{"formula": "Ca₂Ir₂Si₂B", "sg": "#12", "xc": "DFT (r2SCAN)", "field gradient Vzz (Ir) [×10²¹ V/m²]": 6.29, "field gradient's asymmetry (Ir)": 0.95}
{"formula": "Sc₂Pt₃AuSi₄", "sg": "#115", "xc": "DFT (r2SCAN)", "field gradient Vzz (Au) [×10²¹ V/m²]": -4.26, "field gradient's asymmetry (Au)": 0.00}
{"formula": "Ba₂PtBi₂", "sg": "#12", "xc": "r²SCAN+rVV10", "field gradient Vzz (Pt) [×10²¹ V/m²]": 8.37, "field gradient's asymmetry (Pt)": 0.70}
{"formula": "ZrAuZn₁₁", "sg": "#12", "xc": "DFT (r2SCAN)", "field gradient Vzz (Au) [×10²¹ V/m²]": 8.43, "field gradient's asymmetry (Au)": 0.81}